DFT results

At the HSE06 on r2SCAN geometries level, Sn-doped diamond (Fd-3m) with [Sn] = 2.8×10²¹ cm⁻³ (1.56 at.% on C sites) (periodic neutral impurities, r2SCAN lattice of the undoped host, spin-orbit coupling neglected) (remark: this method missed its lab check; other states lie between the host-like edges) shows a calculated change in the band gap on doping (between the host-like band edges) of -0.576 eV.